First-principles data

Formula & Symmetry & Case & Theory & Mean radial displacement of the defect's first coordination shell (positive outward) [Å] & Maximum host-atom displacement [Å] \\
\hline
Cu$_4$ScY$_5$ & P4/mmm, tetragonal & neutral Sc on the Cu site (Sc$_\text{Cu}$) (site 1 of 2), 40-atom simulation cell & DFT-r2SCAN & 0.133 & 0.281 \\